Computed values

Compound  Space group  Case  Theory  Remark  Result
monoclinic ZnHg$_{2}$Te$_{3}$  C2  -  r2SCANh  -  calculated maximum gap around the Fermi energy 1.282 eV; calculated HOMO-LUMO gap 1.282 eV
rhombohedral nickel subsulphide  -  (0001) face, t$_{film}$ = 9.3 Å  PBE  -  near-Fermi-level density of states (DOS, window half-width ≈ 0.2 eV) 0.878 states/eV per atom
BaNiSe2  R-3m  -  PBEsol  -  a-axis lattice constant 4.088 Å; lattice parameter c 19.48 Å
Mg3ZnCdO5  P2/m  -  PBEsol+U  doubtful: it includes the strain energy of another functional's geometry  formation energy referenced to the R$\bar{3}$m phases of Mg$_{3}$Zn$_{2}$O$_{5}$ and Mg$_{3}$Cd$_{2}$O$_{5}$ 24.50 meV/atom